Simulation summary

ωB97M-V/SMD//B3LYP-D4 gives the second transition state (TS2) on the pathway in which OH⁻ attacks Ga(OH)2(H2O)-PH2 (a cluster representing GaP) in water and breaks its Ga–P bond (3 further explicit waters, etchant at 1 mol/L, hydrolysis; at this point: H transfer) an IAO partial charge of the central Ga of 1.36 e and an IAO partial charge of the leaving phosphorus atom of -0.54 e.